Calculations on a (100) slab of ScZr6N8 (space group Fm-3m, no. 225) with PET-MAD yield a non-dissociative H2O adsorption energy for structures optimised and evaluated with a machine-learning interatomic potential of -1.10 eV.

Calculations on the (110) surface of CeAu4Zn2 (space group I4/mmm) with PET-MAD yield a non-dissociative H2O adsorption energy for structures optimised and evaluated with a machine-learning interatomic potential of -1.03 eV.